Calculated properties

compound	functional	remark	log10(k_des/s⁻¹) at 200 °C	log10(k_des/s⁻¹) at 300 °C	log10(k_des/s⁻¹) at 400 °C
CH3CHNCH3 adsorbed on the Ru(10-11) surface	detailed balance with unit sticking on RPBE//rev-vdW-DF2	the same calculation in rev-vdW-DF2 missed its lab check on binding energies	10.0	11.5	12.5
C6H6 surface species on an MoSi2(112) slab (tetragonal, Si-terminated)	detailed balance with unit sticking on rev-vdW-DF2	this method missed its lab check on binding energies	8.4	9.9	10.9
NbF3 adsorbate on NbSi2(10-12), Si-terminated	detailed balance with unit sticking on optB88-vdW//rev-vdW-DF2	the same calculation in rev-vdW-DF2 missed its lab check on binding energies; the surface itself rearranges; some starts fell apart, so it may be short-lived	-16.7	-10.5	-6.2
Al(CH3)ClF adsorbate on RuAl(100), Al-terminated	detailed balance with unit sticking on r²SCAN+rVV10//rev-vdW-DF2	the same calculation in rev-vdW-DF2 missed its lab check on binding energies	-8.1	-3.5	-0.4
MoBr3 adsorbed on the Mo(111) surface	detailed balance with unit sticking on optB88-vdW//rev-vdW-DF2	the same calculation in rev-vdW-DF2 missed its lab check on binding energies; some starts fell apart, so it may be short-lived	-58.9	-45.5	-36.1
Al(CH3)2I adsorbate on Al3Ti(110), Al-terminated	detailed balance with unit sticking on r²SCAN+rVV10//rev-vdW-DF2	the same calculation in rev-vdW-DF2 missed its lab check on binding energies; an adsorbate has partly split; some starts fell apart, so it may be short-lived	3.8	6.2	7.8
CpH adsorbed on Ni/Si-terminated NiSi(010) (axes b < a < c)	detailed balance with unit sticking on r²SCAN+rVV10//rev-vdW-DF2	the same calculation in rev-vdW-DF2 missed its lab check on binding energies	-9.6	-4.6	-1.2
N2H4 adsorbed on the Pt(111) surface	detailed balance with unit sticking on optB88-vdW//rev-vdW-DF2	the same calculation in rev-vdW-DF2 missed its lab check on binding energies	1.1	3.7	5.5